In2Sn2Bi in P-3m1, no. 164
functional: r2SCAN+rVV10
density of states at the Fermi level with spin-orbit coupling: 0.52 per eV per atom